Computed values

With PET-OMat-S (machine-learned potential), we obtain for monoclinic Sc7InN8 in C2/m a volume of 11.7 Å3/atom.